First-principles data

DFT-HSE06 run on 4H-carborundum in P63mc, Sc-F pair (ScSi–FC), in its lowest form at each charge (remark: not checked against measurements) finished: ΔE^f (q = 0, hydrostatic, ΔV/V0 = -1.5%) = 270 meV, ΔE^f (q = 0, hydrostatic, ΔV/V0 = +1.5%) = -271 meV, change in defect formation energy at -2% biaxial strain in the (001) plane for charge state 0 = 144 meV, change in defect formation energy at +2% biaxial strain in the (001) plane for charge state 0 = -280 meV, formation energy at -1% strain under [100] uniaxial stress relative to the unstrained crystal, charge state 0, energetically most favourable orientation = -43 meV, formation energy at +1% strain under [100] uniaxial stress relative to the unstrained crystal, charge state 0, energetically most favourable orientation = -83 meV